Q: What does DFT (r2SCAN) give for tetragonal In2Ga4P3As3 [P-4m2]?
A: The calculated widest gap near the Fermi level is 1.041 eV and the calculated gap between filled and empty levels is 1.041 eV.

Task: estimate the DFT-PBEsol result for Ag5InF8 [C2/m].
Answer: calculated widest gap near the Fermi level 0.272 eV and calculated gap between filled and empty levels 0.272 eV